Calculations on In$_{Zn}$ in tetragonal Sc$_{2}$Cu$_{2}$Zn (P4/mbm) (substitution level 1/6) with DFT-r2SCAN yield a D(E) averaged from about 0.4 eV below to about 0.4 eV above E$_{F}$ of 0.737 states/eV per atom.

With DFT-HSE06, we obtain for the rhombohedral Mg$_{2}$In$_{3}$ (10-11) surface (R-3m) (11.5 Å thick film) a workfunction of 3.74 eV.

Calculations on the trigonal ordered CaCu$_{2}$Si$_{0.5}$Ge$_{0.5}$ (10-10) surface (P-3m1) (3.5 Å thick film) with DFT-r2SCAN (remark: doubtful) yield a workfunction of 3.39 eV.

Calculations on Ag$_{Cd}$ (site 1 of 2) in orthorhombic ordered Cd$_{0.75}$Hg$_{0.25}$S$_{0.5}$Te$_{0.5}$ (Amm2) (substitution level 1/12) with DFT-r2SCAN yield a unit-cell parameter a of 4.391 Å, a lattice constant b of 8.676 Å, a lattice constant c of 12.57 Å, a ⟨d⟩ from the doped site to its 4 NNs of 2.657 Å and a change in cell volume per atom of -0.778 %.

With PBEsol+SOC, we obtain for the cubic MgRuCoGe (1 1 0) surface (F-43m) (6.3 Å thick film) a workfunction of 4.26 eV.

With optB88-vdW, we obtain for neutral Sb$_{i}$ in trigonal ordered Hf$_{0.5}$Zr$_{0.5}$Sb$_{0.5}$As$_{0.5}$ (P-3m1) (32-atom supercell) a D(E) averaged from about 0.4 eV below to about 0.4 eV above E$_{F}$ of 0.401 states/eV per atom.

With DFT-r2SCAN, we obtain for neutral V$_{Zn}$ in Ti$_{3}$ZnC$_{2}$ MAX phase (48-atom supercell) a D(E) averaged from about 0.4 eV below to about 0.4 eV above E$_{F}$ of 0.451 states/eV per atom.

With HISS, we obtain for the monoclinic Pb$_{2}$SeO$_{4}$F$_{2}$ (1 1 0) surface (C2/c) (8.7 Å thick film) (remark: doubtful: it includes the strain energy of another functional's geometry) a surface energy per unit area of 0.21 J m-2.